{"formula": "monoclinic intermetallic FeAu2Cu", "sg": "#12", "case": "pressurized to 3 GPa", "xc": "GGA-PBEsol", "density of states within about 0.2 eV of the Fermi level [states/eV per atom]": 0.702, "spin polarisation near the Fermi level [%]": -62.53, "largest spin moment on one atom [μB]": 2.834}
{"formula": "monoclinic ordered FeGa1.5Al1.5", "sg": "#10", "case": "(001) in-plane biaxial strain of +1%", "xc": "GGA-PBE", "remark": "doubtful", "hole mass (harmonic mean over directions) [m_e]": 1.126}
{"formula": "monoclinic titanium molybdenum nitride TiMoN2", "sg": "#12", "case": "(100) in-plane biaxial strain of +1.6%", "xc": "GGA-PBEsol", "longest distance from N to its first shell of neighbours [Å]": 2.185, "strain normal to the (100) plane [%]": -1.126}
{"formula": "CdZnS2", "sg": "P3m1", "case": "+1% uniaxial strain along [11-20]", "xc": "PET-OMAD-S (machine-learned potential)", "volume [Å³ per atom]": 22.0}